DFT results

Li3AlP2 (Cmce); r2SCAN+rVV10; formation energy -0.9 eV per atom
Mg₈Zn₃GaSe₁₂ (Cm, no. 8); HSEsol; calculated band gap 1.1 eV
CsRbC2O4 (Pmc21), (111) surface; r2SCAN+rVV10; surface energy 0.3 J/m²
Rb₃AlP₂ (Ibam, no. 72); r2SCAN+rVV10; volume 31 Å³ per atom
ZnBe₄Te₅ (I-4, no. 82); r2SCAN+rVV10; magnetic moment 0.0 μB per atom
α-bismuth oxide; PBEsol; magnetic moment 0.0 μB per atom
Ni₁₁Fe₂O₁₄ (P-1, no. 2); HSE06; calculated band gap 3.3 eV
Mg₂Be₆Te₃Se₅ (Pm, no. 6); r2SCAN+rVV10, without spin-orbit coupling, over all directions; electron effective mass 0.43 electron masses
Y2CO (I41/amd), (100) surface; r2SCAN (remark: on (100), N next to Y, H to C and Y); barrier to splitting adsorbed NH3 in r2SCAN 0.41 eV; transition-state energy for splitting NH3 in r2SCAN -0.34 eV
CdIn₂GeAs₄ (I-42m, no. 121); r2SCAN+rVV10; shear modulus 30 GPa; Young's modulus 77 GPa
PrNiSb (F-43m), neutral Ni vacancy; r2SCAN+rVV10 (remark: 4f moments left out); change of the net moment by a vacancy 0.00 μB
MnAuTe₄ (P2₁/c, no. 14); r2SCAN; largest atomic moment 4.19 μB; magnetisation 0.00 T; size of the spin polarisation at Fermi level 0.00 %; lead of parallel spins over the best other order -20 meV per magnetic atom